Calculations on the band of the rock of CH3 bonded to Si (the 2nd highest in wavenumber of 3 such; one mode per cell) at the reacting site after the step O-H* + SiMe3Cl → O-SiMe2Cl* + CH4 on amorphous SiO₂ with 4.1 OH/nm² (computational cell 1.5 nm² in area) with PBEsol (remark: not checked against measurements; one small patch, and a learned potential made the glass; the product may have lower forms; rough, from few k-points) yield a total in-plane IR intensity per cell (both components added) of 27 km/mol. Calculations on the band of the rock of CH2 bonded to C and N (mixed with the rock of CH3 bonded to C; the lower in wavenumber of 2 such; 3 modes per cell) at the reacting site after the step O-H* + Hf(NEtMe)4 → O-Hf(NEtMe)3* + HNEtMe on fully passivated Si(100)-2×1 with one OH on each dimer atom along one side of the row and one H on each along the other (computational cell 1.2 nm² in area) with PBEsol (remark: not checked against measurements; the product may have lower forms; rough, from few k-points) yield a total in-plane IR intensity per cell (both components added) of 4.2 km/mol. With rev-vdW-DF2, we obtain for the band of the twist of NH2 bonded to two Si (mixed with the Mo-N stretch of N bonded to Mo and Si; one mode per cell) at the reacting site after the step N-H* + MoCl5 → N-MoCl4* + HCl on β-Si₃N₄(0001) with surface densities of 6.0 nm⁻² for NH₂ and 6.0 nm⁻² for NH (computational cell 1.5 nm² in area) (remark: not checked against measurements; the product may have lower forms) an infrared intensity per cell for polarization perpendicular to the surface of 33 km/mol. With rev-vdW-DF2, we obtain for the band of the Al-O stretch of O bonded to two Al and Hf (mixed with the skeletal bend at Al bonded to six O; one mode per cell) at the reacting site after the step HfCl4 → HfCl3* + Cl* on pristine α-Al₂O₃(0001) (computational cell 1.4 nm² in area) (remark: not checked against measurements; the product may have lower forms; less sure, as it couples to atoms that were held) an infrared intensity per cell for polarization perpendicular to the surface of 57 km/mol. Calculations on the band of the bend of SiH bonded to two Ge and Si (mixed with the bend of SiH bonded to three Ge; 5 modes per cell) on H-terminated Si₀.₅Ge₀.₅(100)-(2×1) (one H per dimer atom) (computational cell 1.2 nm² in area) with r2SCAN+rVV10 (remark: not checked against measurements; this method's intensities are noisy on Si and Ge, and weak ones by twofold or more; one random arrangement of the alloy) yield an infrared intensity per cell for polarization perpendicular to the surface of 0.4 km/mol. Calculations on the band of the O-H stretch of weakly hydrogen-bonded OH bonded to two Hf (2 modes per cell) at the reacting site after the step O-H* + HfCl4 → O-HfCl3* + HCl on (001) facet of monoclinic HfO₂ hydroxylated to 7.6 bridging OH sites per nm² (computational cell 1.1 nm² in area) with rev-vdW-DF2 (remark: not checked against measurements; the product may have lower forms) yield an infrared intensity per cell for polarization perpendicular to the surface of 72 km/mol. Calculations on the band of the twist of CH2 bonded to C and S (mixed with the rock of CH3 bonded to C; the higher in wavenumber of 2 such; one mode per cell) at the reacting site after the step EtSH → SEt* + H* (EtSH dissociates at a bond to H) on bare Co(0001) (0.8 nm² cell) with r2SCAN+rVV10 (remark: not checked against measurements; the product may have lower forms) yield an infrared intensity per cell for polarization perpendicular to the surface of 0.6 km/mol. With r2SCAN+rVV10, we obtain for the band of the antisymmetric deformation of CH3 bonded to C (2 modes per cell) at the reacting site after the step EtSH → SEt* + H* (EtSH dissociates at a bond to H) on bare Ru(0001) (1.0 nm² cell) (remark: not checked against measurements; the product may have lower forms) an infrared intensity per cell for polarization perpendicular to the surface of 3.7 km/mol.